{"formula": "NiAs-type NiPo", "xc": "r²SCAN+rVV10", "DOS within ~0.4 eV of E_F [states/eV per atom]": 0.615}
{"formula": "Au-Ni-Bi compound AuNiBi", "sg": "F-43m", "case": "V_Bi^{×} center, calculated in a cell of 24 atoms", "xc": "DFT (PBEsol)", "DOS within ~0.4 eV of E_F [states/eV per atom]": 0.660}
{"formula": "Ba3Fe3O14Si2Ta", "sg": "P321", "case": "V_O^{×} center (site 1 of 3), calculated in a cell of 46 atoms", "xc": "AM05", "remark": "not the ground state", "calculated maximum bandgap in the neighbourhood of the Fermi energy [eV]": 0.361, "calculated E_LUMO − E_HOMO [eV]": 0.361}
{"formula": "KAuC2", "sg": "P4/mmm", "case": "Cd substituting for Au, 1 in 8", "xc": "PET-OMat-S (machine-learned potential)", "energy of substitution [eV]": 0.9}
{"formula": "Li2Rb2SeTe", "sg": "P4mm", "xc": "DFT (PBEsol)", "cell volume per atom [A^3/atom]": 29}
{"formula": "Al2Ga2P3Sb", "sg": "P3m1", "xc": "PET-OMat-S (machine-learned potential)", "modulus of rigidity (Hill average) [GPa]": 32.57, "VRH Young's modulus [GPa]": 84.15, "second-order elastic constant C11 [GPa]": 113.7, "second-order elastic constant C12 [GPa]": 41.65, "second-order elastic constant C13 [GPa]": 40.55, "second-order elastic constant C33 [GPa]": 135.3}
{"formula": "Hf2TiInN", "sg": "P4/mmm", "case": "neutral Ti vacancy, 30-atom cell", "xc": "DFT (PBEsol)", "calculated E_LUMO − E_HOMO [eV]": 0.000}
{"formula": "Mg-Ag-Cu compound Mg4Ag2Cu", "sg": "R-3m", "case": "Ca_Mg center (11-fold site), 1/16 substitution", "xc": "DFT-LDA", "DOS within ~0.4 eV of E_F [states/eV per atom]": 0.335}
{"formula": "AlAsIn5Sb5", "sg": "Cm", "case": "V_Sb^{×} center (site 3 of 5), 36-atom supercell, elemental reference states", "xc": "r2SCAN meta-GGA", "remark": "doubtful", "E_f [eV]": 3.1}
{"formula": "S7Sn4Te", "sg": "Pm", "case": "In_Sn center (site 2 of 4), with 25% indium", "xc": "r²SCAN+D3(BJ)", "cell length a [angstrom]": 6.688, "cell parameter along the b axis [angstrom]": 3.657, "cell parameter along the c axis [angstrom]": 11.66, "mean distance between the dopant and its 6 nearest neighbours [angstrom]": 2.631, "change in average atomic volume [%]": -2.363}
{"formula": "Ni6SbTe2 (100)", "sg": "I4mm", "case": "3.8 Å thick", "xc": "DFT (PBEsol)", "surface energy [J m-2]": 1.3}
{"formula": "tetradymite (Bi2STe2)", "sg": "R-3m", "case": "Si_S center, with 25% silicon", "xc": "r²SCAN+D3(BJ)", "cell length a [angstrom]": 4.244, "cell parameter along the c axis [angstrom]": 29.78, "mean distance between the dopant and its 6 nearest neighbours [angstrom]": 2.946, "change in average atomic volume [%]": -2.656}